DFT results

Formula & Symmetry & System & Method & Remark & Result \\
\hline
CaZn3O4 (calcium zinc oxide) & No. 38 & under biaxial strain of -1% in the (010) plane & GGA-PBEsol & - & CBM effective mass 0.23 m_0 \\
GaAl5N6 (gallium aluminum nitride) & No. 157 & - & GW (G0W0@PBEsol) & - & theoretical min. direct gap 5.142 eV \\
R8 Si & No. 148 & P = 2.5 GPa & GGA-PBE & - & volumetric strain -2.905 % \\
WMoSTe3 & No. 156 & strained +1.2% in shear between [11-20] and [0001] & rVV10 & - & softest optical mode frequency at q = 0 (negative if unstable) 21.78 cm^-1 \\
Au & No. 139 & - & GGA-PBEsol & - & DOS within ~0.2 eV of E_F 0.286 states/eV per atom; average Fermi velocity 13.68 10⁵ m/s; elastic tensor component C11 156.6 GPa; elastic tensor component C12 164.0 GPa; elastic tensor component C13 161.7 GPa; elastic tensor component C33 234.9 GPa \\
Co3Sn2Te2 (cobalt tin telluride) & No. 166 & - & GGA-PBEsol & - & mass per unit volume 8.871 g/cm³; avg. NN distance r_NN 2.529 Å; unit-cell edge length a 5.430 Å; unit-cell parameter c 14.72 Å; ⟨d_NN⟩ (Te site, 3-fold coordination) 2.415 Å \\
Ti3Ta3Al2C4 (titanium tantalum aluminum carbide) & No. 156 & - & rVV10 & doubtful: it includes the strain energy of another functional's geometry & E_f -0.67 eV/atom \\
Pb2TiSnO6 (lead titanium tin oxide) & No. 107 & uniaxial strain ε = -2% along [100] & SevenNet-l3i5 (machine-learned potential) & - & atomic volume 13.4 Å³ per atom \\